- PtAu4 (Immm): DFT-PBEsol density ρ 19.71 g cm⁻³, avg. NN distance rNN 2.832 Å, lattice constant a 2.893 Å, unit-cell edge length b 4.000 Å, unit-cell parameter c 14.32 Å, average Au-site bond length (12 nearest neighbors) 2.864 Å
- Ta4Co7Ni (C2/m, monoclinic): revPBE net magnetic moment μ 0.18 μB per atom
- EuPbHfTiO6 (F-43m, cubic): DFT-PBE density ρ 8.557 g cm⁻³, avg. NN distance rNN 2.161 Å, lattice constant a 8.088 Å, average Pb-site bond length (12 nearest neighbors) 2.860 Å
- YGe2NbO8 (I-4, tetragonal), uniaxial strain ∥ [100]: +1%: DFT-PBEsol atomic volume 10.6 Å³ per atom
- AgAl (P-6m2), +2.4% uniaxial strain along [0001]: DFT-PBE theoretical energy band gap 0.00 eV
- beta-lead difluoride, -1.2% isotropic strain within the (001) plane: WC+SOC effective mass of electrons 0.74 m₀
- Si4GeC3 (P-43m, cubic), +3% isotropic strain within the (001) plane: CHGNet 0.3.0 (machine-learned potential) strain energy 11.21 meV atom⁻¹, mean in-plane stress σ∥ (positive = tensile) 4.995 GPa
- B2 RuNb: DFT (LDA) (remark: doubtful: the cell is unstable against strain in DFT) C11 167.1 GPa, C12 318.0 GPa, C44 75.90 GPa